Simulation summary

Compound & Symmetry & System & Method & Remark & Result & experimental value \\
\hline
Pd3P2S8 & No. 164 & under biaxial strain of -1% in the (0001) plane & PBE+D3(BJ) & - & min. optical phonon freq. at Γ (imag. as negative) 78.89 cm⁻¹; average ε∞ 7.357; static refractive index n(0) averaged over directions 2.712 & - \\
NiZnTi2O6 & No. 146 & - & rigid-ion Morse (force field) & - & min. optical phonon freq. at Γ (imag. as negative) 149.9 cm⁻¹ & - \\
ordered Ta0.5Nb0.5Co2 & No. 166 & - & PET-OMat-S (machine-learned potential) & - & min. optical phonon freq. at Γ (imag. as negative) 10.65 cm⁻¹ & - \\
HfZr2WC4 & No. 8 & - & PET-OMAD-S (machine-learned potential) & - & min. optical phonon freq. at Γ (imag. as negative) 107.1 cm⁻¹ & - \\
WS2 & No. 194 & under biaxial strain of +1.6% in the (0001) plane & PBE+D3(BJ) & - & min. optical phonon freq. at Γ (imag. as negative) 29.24 cm⁻¹; average ε∞ 11.80 & unstrained WS2 (3R, R3m): electronic permittivity 6.8 (along c, from reflectance at 0.83 um, at liquid-nitrogen temperature) \\
gamma TiAl & - & under biaxial strain of +2.4% in the (100) plane & DFT-LDA & - & min. optical phonon freq. at Γ (imag. as negative) 252.2 cm⁻¹ & - \\
Pb2ZrTiO6 & Pmm2 & - & DFT (PBEsol) & - & min. optical phonon freq. at Γ (imag. as negative) 16.08 cm⁻¹ & - \\
nitratine (NaNO3) & - & under biaxial strain of -2% in the (0001) plane & DFT (PBE) & - & min. optical phonon freq. at Γ (imag. as negative) 70.04 cm⁻¹; average ε∞ 2.222; static refractive index n(0) averaged over directions 1.491; birefringence Δn (ne − no) -0.226 & unstrained NaNO3 (R-3c): size of the birefringence 0.25 (at 589 nm); unstrained NaNO3 (nitratine, R-3c): refractive index 1.5 (at 589 nm, mean refractive index) \\
Ga3NAs2 & No. 156 & - & DFT (PBE) & - & min. optical phonon freq. at Γ (imag. as negative) 54.15 cm⁻¹ & - \\
Ag3Cl2Br & No. 187 & - & MACE-MPA-0 (machine-learned potential) & - & min. optical phonon freq. at Γ (imag. as negative) -33.12 cm⁻¹ & - \\
OsRu3Sb8 & No. 12 & - & PET-OMat-S (machine-learned potential) & - & min. optical phonon freq. at Γ (imag. as negative) 66.49 cm⁻¹ & - \\
CaFCl & No. 129 & cell parameters taken from SrFCl & PET-OMat-S (machine-learned potential) & - & min. optical phonon freq. at Γ (imag. as negative) 27.75 cm⁻¹ & - \\
BaGa2ZrO6 & No. 155 & - & MACE-MPA-0 (machine-learned potential) & - & min. optical phonon freq. at Γ (imag. as negative) -267.6 cm⁻¹ & - \\
ordered W0.25Mo0.75S2 & No. 8 & - & GFN1-xTB (tight binding) & doubtful: it relaxed to a cell whose proportions differ from the given one's by over 8% & min. optical phonon freq. at Γ (imag. as negative) 25.62 cm⁻¹ & - \\
Nb4GeC3 & No. 215 & - & DFT (r2SCAN) & - & min. optical phonon freq. at Γ (imag. as negative) 119.0 cm⁻¹ & - \\
GaBNAs & No. 187 & uniaxial [11-20] strain of +2% & PBE+D3(BJ) & - & min. optical phonon freq. at Γ (imag. as negative) 18.81 cm⁻¹ & - \\
MgBrI & P3m1 & +1.6% uniaxial strain along [11-20] & PET-MAD-S 1.6+D3(BJ) (machine-learned potential) & - & min. optical phonon freq. at Γ (imag. as negative) 79.73 cm⁻¹ & - \\
YNbCoAu & No. 38 & - & SevenNet-l3i5 (machine-learned potential) & - & min. optical phonon freq. at Γ (imag. as negative) -96.85 cm⁻¹ & - \\
NbCo2Ni & No. 123 & - & PET-OMat-S (machine-learned potential) & - & min. optical phonon freq. at Γ (imag. as negative) 113.5 cm⁻¹ & - \\
ordered TiSi0.5Ge0.5 & No. 10 & - & DFT (PBEsol) & - & min. optical phonon freq. at Γ (imag. as negative) 101.0 cm⁻¹ & - \\
B2 RuAl & No. 221 & uniaxial [111] strain of -1% & DFT (PBE) & - & min. optical phonon freq. at Γ (imag. as negative) 306.9 cm⁻¹ & - \\
NdCoB2 & No. 31 & - & PET-OMat-S (machine-learned potential) & - & min. optical phonon freq. at Γ (imag. as negative) 33.71 cm⁻¹ & - \\
AgCoPdSn & No. 6 & - & PET-OMat-S (machine-learned potential) & - & min. optical phonon freq. at Γ (imag. as negative) 70.47 cm⁻¹ & - \\
ordered Ta0.5Nb0.5P & No. 44 & uniaxial [100] strain of +0.5% & MACE-MPA-0 (machine-learned potential) & - & min. optical phonon freq. at Γ (imag. as negative) 121.2 cm⁻¹ & - \\
tetradymite-type Sb2SeTe2 & R-3m & -2% biaxial strain in the (0001) plane & SevenNet-l3i5+D3(BJ) (machine-learned potential) & - & min. optical phonon freq. at Γ (imag. as negative) 42.02 cm⁻¹ & - \\
LiInO2 & No. 187 & - & DFT (PBE) & - & min. optical phonon freq. at Γ (imag. as negative) 172.9 cm⁻¹ & - \\
Sc3Y2GaN6 & R3 & - & DFT (r2SCAN) & - & min. optical phonon freq. at Γ (imag. as negative) 125.1 cm⁻¹; average ε∞ 6.345; static refractive index n(0) averaged over directions 2.519; birefringence Δn (ne − no) 0.126 & - \\
defect chalcopyrite HgGa2S4 & - & uniaxial [001] strain of +1% & DFT (PBEsol) & - & min. optical phonon freq. at Γ (imag. as negative) 59.65 cm⁻¹; average ε∞ 6.900; static refractive index n(0) averaged over directions 2.627 & unstrained HgGa2S4 (I-4): refractive index 2.337 (at 10400 nm, along c, 298 K) \\
trigonal Te & No. 152 & at 1.5 gigapascals & vdW-DF-C09 & - & min. optical phonon freq. at Γ (imag. as negative) 76.63 cm⁻¹ & - \\
GeGa4Te7 & P-3m1 & - & DFT-LDA & - & min. optical phonon freq. at Γ (imag. as negative) -46.11 cm⁻¹ & - \\
B4PAsSb2 & No. 8 & - & PET-OMAD-S (machine-learned potential) & - & min. optical phonon freq. at Γ (imag. as negative) 102.0 cm⁻¹ & - \\
W3AlC2 & P63/mmc & - & DFT (PBEsol) & - & min. optical phonon freq. at Γ (imag. as negative) 32.85 cm⁻¹ & - \\